DFT results

V$_{4}$CrIr$_{5}$ in P4/mmm by PBEsol → lowest optical phonon at the zone centre (negative if imaginary) 52.87 cm⁻¹
TiIrPt in P6$_{3}$/mmc by PBEsol → lowest optical phonon at the zone centre (negative if imaginary) 77.00 cm⁻¹
Mo$_{5}$S$_{3}$Se$_{7}$ in Cm by PET-OMAD-S+D3(BJ) (machine-learned potential) → lowest optical phonon at the zone centre (negative if imaginary) 63.54 cm⁻¹
CaYRh$_{2}$ in P4/mmm by PET-OMat-S (machine-learned potential) → lowest optical phonon at the zone centre (negative if imaginary) 107.1 cm⁻¹
Sr$_{2}$ZnAl$_{3}$ in Cm by PBEsol → lowest optical phonon at the zone centre (negative if imaginary) 88.92 cm⁻¹
RhNi$_{3}$Si$_{2}$ in Pmc2$_{1}$ by SevenNet-l3i5 (machine-learned potential) → lowest optical phonon at the zone centre (negative if imaginary) 103.1 cm⁻¹
NbMoGe$_{4}$ in C2/m by PET-MAD-S 1.6 (machine-learned potential) → lowest optical phonon at the zone centre (negative if imaginary) 131.2 cm⁻¹
Sn$_{2}$TeS$_{6}$ in P$\bar{3}$1m by PET-OMat-S+D3(BJ) (machine-learned potential) → lowest optical phonon at the zone centre (negative if imaginary) 57.10 cm⁻¹
Mg$_{2}$YCu$_{2}$Ge$_{2}$ in R$\bar{3}$m by MACE-MPA-0 (machine-learned potential) → lowest optical phonon at the zone centre (negative if imaginary) 72.17 cm⁻¹
Sr2ZrSnO6 in P21/c by SevenNet-l3i5+D3(BJ) (machine-learned potential) → lowest optical phonon at the zone centre (negative if imaginary) 93.64 cm⁻¹
NbPdZn$_{2}$ in P4/mmm by PET-MAD-S 1.6 (machine-learned potential) → lowest optical phonon at the zone centre (negative if imaginary) 110.8 cm⁻¹
Cs$_{2}$In$_{2}$As$_{2}$O in C2/m by MACE-MPA-0 (machine-learned potential) → lowest optical phonon at the zone centre (negative if imaginary) 45.70 cm⁻¹
NiAg$_{2}$Al$_{4}$ in I4mm by EAM (force field) → lowest optical phonon at the zone centre (negative if imaginary) 53.57 cm⁻¹
Au2Ga2Sn in P63/mmc by PET-MAD-S 1.6 (machine-learned potential) → lowest optical phonon at the zone centre (negative if imaginary) 28.94 cm⁻¹
scandium(III) telluride in C2/m by PET-MAD-S 1.6 (machine-learned potential) → lowest optical phonon at the zone centre (negative if imaginary) 68.20 cm⁻¹
NbCo5 in Cmmm by MACE-MPA-0 (machine-learned potential) → lowest optical phonon at the zone centre (negative if imaginary) 130.0 cm⁻¹